Calculated properties

Mg2SiO4 (P-3m1), Sn substituting for Si, 25% Sn; hybrid DFT (HSE06); lattice parameter along the a axis 5.988 Å; unit-cell edge length c 4.902 Å; ⟨d⟩ from the doped site to its 4 NNs 1.938 Å; per-atom volume change ΔV/V0 4.086 %